First-principles data

Calculations on the reaction O-[C3H9Si]* + MoOF4 → O-MoOF3* + [C3H9Si]F at a full inhibitor layer of (dimethylamino)trimethylsilane (bound by SiMe3(NMe2) + H* → SiC3H9* + C2H7N; 2.8 per nm²) on amorphous SiO2 with 4.1×10¹⁴ OH/cm² (1.45 nm² supercell, gas pressure 10 Pa) with transition-state theory on rev-vdW-DF2//r²SCAN+rVV10 (remark: not checked against measurements; an unconfirmed saddle; one patch of a glass that a learned potential made; the slab has a lower form; with estimated vibrations) yield an Arrhenius activation energy of the reaction from the adsorbed state at 400 °C of 1.22 eV, a log10[k(400 °C)/s⁻¹] for the adsorbed precursor state reacting of 2.1, a log10 of the backward rate constant (s⁻¹) at 400 °C of 1.7 and a log10 of the reactive sticking probability at 400 °C of -11.9.